compound & case & theory & remark & passivation reaction energy (negative if exothermic) exchanging atoms with hcp Mg and α-Ga (Fermi level at mid-gap of GaN) [eV] \\
\hline
N_3≡Mg configuration, Mg substituting for the dangling-bond Ga, near the interface of Si$_3$N$_4$ on the polar GaN faces & 0.6 Å into the GaN from interface 1, the Ga face, (0001), of GaN against Si3N4 & DFT-r2SCAN & one site in one model; not checked against measurements & -0.93 \\